| formula | symmetry | functional | result |
|---|---|---|---|
| Mo2Nb2Ta | Cmcm | r2SCAN meta-GGA | second-order elastic constant C11 355 GPa; second-order elastic constant C12 149 GPa; second-order elastic constant C13 148 GPa; second-order elastic constant C22 313 GPa; second-order elastic constant C23 207 GPa; second-order elastic constant C33 278 GPa |
| NiFeSi2 | Cm | r2SCAN meta-GGA | second-order elastic constant C44 96.9 GPa; second-order elastic constant C55 154 GPa; second-order elastic constant C66 142 GPa; second-order elastic constant C15 -27.7 GPa; second-order elastic constant C25 5.6 GPa; second-order elastic constant C35 -27.3 GPa |
| ReBaH9 | Cmcm | r2SCAN meta-GGA | second-order elastic constant C11 52.7 GPa; second-order elastic constant C12 20.3 GPa; second-order elastic constant C13 21.9 GPa; second-order elastic constant C22 49.6 GPa; second-order elastic constant C23 26.3 GPa; second-order elastic constant C33 62.8 GPa |
| C28H32CdN2O4P2S4 | P-1 | r2SCAN+rVV10 | second-order elastic constant C24 -2.7 GPa; second-order elastic constant C25 0.5 GPa; second-order elastic constant C26 -0.7 GPa; second-order elastic constant C34 -4.5 GPa; second-order elastic constant C35 11.0 GPa; second-order elastic constant C36 -1.9 GPa |
| Co2Sr3O5Cl2 | Imm2 | r2SCAN+U | second-order elastic constant C11 163 GPa; second-order elastic constant C12 42.4 GPa; second-order elastic constant C13 82.3 GPa; second-order elastic constant C22 69.0 GPa; second-order elastic constant C23 44.2 GPa; second-order elastic constant C33 149 GPa |
| MoSi | Pnma | r2SCAN meta-GGA | second-order elastic constant C44 108 GPa; second-order elastic constant C55 150 GPa; second-order elastic constant C66 153 GPa |
| ZnMg14CuO16 | Pmmm | r2SCAN meta-GGA | second-order elastic constant C11 294 GPa; second-order elastic constant C12 105 GPa; second-order elastic constant C13 113 GPa; second-order elastic constant C22 316 GPa; second-order elastic constant C23 98.3 GPa; second-order elastic constant C33 279 GPa |
| Nb3Hf2Ge4 | Pnma | r2SCAN meta-GGA | second-order elastic constant C11 302 GPa; second-order elastic constant C12 97.0 GPa; second-order elastic constant C13 96.1 GPa; second-order elastic constant C22 304 GPa; second-order elastic constant C23 118 GPa; second-order elastic constant C33 295 GPa |
| SnCo2Zr2 | P4/mbm | r2SCAN meta-GGA | second-order elastic constant C11 224 GPa; second-order elastic constant C12 84.7 GPa; second-order elastic constant C13 95.3 GPa; second-order elastic constant C33 189 GPa; second-order elastic constant C44 86.3 GPa; second-order elastic constant C66 75.9 GPa |
| Ca3Zn3Al | C2/m | r2SCAN meta-GGA | second-order elastic constant C11 55.1 GPa; second-order elastic constant C12 39.3 GPa; second-order elastic constant C13 28.8 GPa; second-order elastic constant C22 66.2 GPa; second-order elastic constant C23 21.6 GPa; second-order elastic constant C33 77.8 GPa |
| Cr5Ge3 | I4/mcm | r2SCAN meta-GGA | second-order elastic constant C11 174 GPa; second-order elastic constant C12 46.6 GPa; second-order elastic constant C13 38.8 GPa; second-order elastic constant C33 150 GPa; second-order elastic constant C44 43.7 GPa; second-order elastic constant C66 58.3 GPa |
| Mn2SrSi2 | I4/mmm | r2SCAN meta-GGA | second-order elastic constant C11 149 GPa; second-order elastic constant C12 10.9 GPa; second-order elastic constant C13 36.2 GPa; second-order elastic constant C33 143 GPa; second-order elastic constant C44 66.8 GPa; second-order elastic constant C66 51.5 GPa |
| AlZnON | Pmc2_1 | r2SCAN meta-GGA | second-order elastic constant C44 77.2 GPa; second-order elastic constant C55 70.0 GPa; second-order elastic constant C66 67.7 GPa |
| SrCa2Te3O9 | P2_1 | r2SCAN meta-GGA | second-order elastic constant C11 29.2 GPa; second-order elastic constant C12 16.4 GPa; second-order elastic constant C13 16.2 GPa; second-order elastic constant C22 95.6 GPa; second-order elastic constant C23 18.9 GPa; second-order elastic constant C33 70.3 GPa |
| FeSrP2O7 | P2_1/c | r2SCAN+U | second-order elastic constant C44 30.9 GPa; second-order elastic constant C55 44.0 GPa; second-order elastic constant C66 46.0 GPa; second-order elastic constant C15 11.8 GPa; second-order elastic constant C25 10.3 GPa; second-order elastic constant C35 0.7 GPa |
| C8H14O12Sr2 | P2_1/c | r2SCAN+rVV10 | second-order elastic constant C11 66.3 GPa; second-order elastic constant C12 24.0 GPa; second-order elastic constant C13 34.1 GPa; second-order elastic constant C22 62.4 GPa; second-order elastic constant C23 24.9 GPa; second-order elastic constant C33 86.1 GPa |